Formula, System, Functional, Remark, Barrier for a neighbouring Ta atom to hop in [eV]
a vacancy of Ta in amorphous Ru37Ta37N26, mean over sites, DFT-r2SCAN, not checked against measurements; a learned potential made the glass; only 2 sites gave a value; sites were chosen for an easy hop of the host's atom, 1.50
amorphous Ta₃₆Si₁₄N₅₀ with one tantalum atom removed, averaged over the different sites, RPBE on r2SCAN geometries, not checked against measurements; a learned potential made the glass; only 1 site gave a value; sites were chosen for an easy hop of the host's atom, 1.01
amorphous Ta₃₉Al₁₄N₄₇ with one tantalum atom removed, averaged over the different sites, PBEsol on r2SCAN geometries, not checked against measurements; a learned potential made the glass; sites were chosen for an easy hop of the host's atom, 1.51
amorphous Ta₅₀C₂₅N₂₅ with one tantalum atom removed, averaged over the different sites, RPBE on r2SCAN geometries, not checked against measurements; a learned potential made the glass; sites were chosen for an easy hop of the host's atom, 1.25
amorphous Ta₇₅Si₂₅ with one tantalum atom removed, averaged over the different sites, RPBE on r2SCAN geometries, not checked against measurements; a learned potential made the glass; sites were chosen for an easy hop of the host's atom, 0.46
amorphous Ta₄N₅ with one tantalum atom removed, averaged over the different sites, PBEsol on r2SCAN geometries, not checked against measurements; a learned potential made the glass; sites were chosen for an easy hop of the host's atom, 0.95